O-vacancy–N complex near the interface of SiO2 on the basal polar faces of 4H-SiC, 0.7 Å deep in amorphous SiO2 measured from interface 2, SiO2 on the (000-1) C face of 4H-SiC by HISS (remark: one site in one model; not checked against measurements) -> passivation reaction energy (negative if exothermic) exchanging atoms with N2 molecules (Fermi level at mid-gap of 4H-SiC) 0.33 eV, passivation reaction energy (negative if exothermic) from NH3, releasing 3/2 H2 (Fermi level at mid-gap of 4H-SiC) 1.56 eV